- In2Al2N3As (space group Cm): r²SCAN softest optical mode frequency at q = 0 (negative if unstable) 83.83 cm-1
- BaWAs3 (space group C2/m), at 3 GPa: r²SCAN softest optical mode frequency at q = 0 (negative if unstable) 54.52 cm-1
- beta-BaZrF<sub>6</sub>, +3% biaxial strain in the (001) plane, other dimensions held: r²SCAN softest optical mode frequency at q = 0 (negative if unstable) 53.92 cm-1
- CoPd<sub>7</sub> (space group No. 225): r²SCAN softest optical mode frequency at q = 0 (negative if unstable) 78.79 cm-1
- MgRh<sub>2</sub>ZnGa<sub>2</sub> (space group No. 164): PET-MAD-S 1.6 (machine-learned potential) softest optical mode frequency at q = 0 (negative if unstable) 93.17 cm-1
- COSe (space group No. 160), on the lattice of COS: optPBE-vdW softest optical mode frequency at q = 0 (negative if unstable) 99.49 cm-1
- Ti<sub>2</sub>CuPd<sub>5</sub> (space group No. 139), -1.2% biaxial strain in the (001) plane: GGA-PBEsol softest optical mode frequency at q = 0 (negative if unstable) 85.89 cm-1
- Sr<sub>4</sub>YSc<sub>7</sub>O<sub>16</sub> (space group No. 6): r²SCAN softest optical mode frequency at q = 0 (negative if unstable) 88.92 cm-1, mean electronic dielectric constant ε<sub>∞</sub> 4.146, long-wavelength refractive index n<sub>∞</sub> averaged over polarisation directions 2.036
- CaY<sub>2</sub>SnO<sub>6</sub> (space group No. 146), +4.5% biaxial strain in the (10-10) plane, other dimensions held: MACE-MPA-0 (machine-learned potential) softest optical mode frequency at q = 0 (negative if unstable) 112.5 cm-1
- YFe<sub>2</sub>S<sub>3</sub> (space group No. 164): PET-OMat-S (machine-learned potential) (remark: not the ground state) softest optical mode frequency at q = 0 (negative if unstable) -105.4 cm-1
- Ca<sub>4</sub>GeAs (space group No. 123): PET-OMat-S (machine-learned potential) softest optical mode frequency at q = 0 (negative if unstable) 76.07 cm-1
- β-WB, +0.5% uniaxial strain along [001]: r²SCAN softest optical mode frequency at q = 0 (negative if unstable) 157.8 cm-1